The reaction Si-O + H2 → Si-H + H-O of one molecule with one Si-O bond in amorphous Zn2SiO4 (at one 1.68 Å bond picked as typical, with the attacked Si bonded to 4 O, and the leaving O to 1 Si and 3 Zn at angles of 87°, 108° and 108° to the bond) was studied in rev-vdW-DF2 on r2SCAN+rVV10 geometries (remark: barely checked against measurements; a learned potential made the glass; other bonds change too; probably about 0.2 eV too low, to judge by coupled cluster on molecules; the search is unsure in glasses with a metal; reducing the cations instead may be far more favourable; the highest of 2 saddles), where its saddle-point energy (isolated molecule + pristine glass taken as zero) equals 2.32 eV and its reaction barrier measured from the molecule's most stable state beside the bond equals 2.15 eV.
The etch step (*CH2)SiF3 + HF(g) + NH3(g) → *CH3 + NH3(g) + SiF4(g) (HF breaking the last Si-C back bond, with NH3 as the proton's relay) on single-silanol-terminated (101) surface of α-cristobalite SiO2 with a hydroxyl density of 4.9 nm⁻² (1.63 nm² cell) was studied in HSE06-D3(BJ)//r2SCAN+rVV10 with a CCSD(T) cluster correction (remark: r2SCAN+rVV10 missed its lab check on barriers; a barrierless path may exist; a higher saddle may lie on the way; the saddle covers only a later part of the step), where its barrier height relative to the separated reactants equals 0.20 eV.
Within rev-vdW-DF2 on r2SCAN+rVV10 geometries, the reaction Sn-O + H2O → Sn-OH + H-O of one molecule with one Sn-O bond in amorphous-phase ZnSnO3 (at one 2.02 Å bond picked for a low transition state, with the attacked Sn bonded to 5 O, and the leaving O to 1 Zn and 2 Sn at angles of 117° and 141° to the bond) (remark: barely checked against measurements; a learned potential made the glass; other bonds change too; probably about 0.2 eV too low, to judge by coupled cluster on molecules; the search is unsure in glasses with a metal; the energy may include a settling of the glass) is found to have a saddle-point energy (isolated molecule + pristine glass taken as zero) of 0.74 eV.
The etch step (*N)2(*NH)SiCl + HCl(g) → (*N)(*NH)SiCl2 + *NH (HCl breaking the Si-N back bond (to *N)) on NH2/NH-terminated β-Si3N4(0001) (6.0 NH2/nm², 6.0 NH/nm²) (1.50 nm² cell) was studied in HSE06-D3(BJ)//r2SCAN+rVV10 (remark: r2SCAN+rVV10 missed its lab check on barriers; a higher saddle may lie on the way; the saddle covers only part of the step), where its barrier height relative to the separated reactants equals 2.02 eV and its backward barrier from a reaction intermediate equals 0.17 eV.
The reaction As-Se + NH3 → As-NH2 + H-Se of one molecule with one As-Se bond in amorphous As2Se3 (lowest found in a search over such bonds) was studied in r2SCAN on r2SCAN+rVV10 geometries (remark: barely checked against measurements; a learned potential made the glass; probably about 0.2 eV too low, to judge by coupled cluster on molecules), where its saddle-point energy (isolated molecule + pristine glass taken as zero) equals 0.94 eV.